DFT results

At the r2SCAN meta-GGA level, low-density amorphous InGaZnO$_{4}$ (5.24 g/cm³) with one O atom replaced by F (site mean) (remark: a learned potential made the glass; not checked against measurements) shows a Fermi level, counted upwards from the conduction band minimum, at which the ion takes two electrons and parts into a neutral O vacancy and a distant ion (charge +1) of 0.60 eV.